First-principles data

Calculations on As2Te (P2/c) with r2SCAN+D4 yield a density ρ of 5.04 g/cm3 and an energy relative to competing phases of 57 meV atom⁻¹.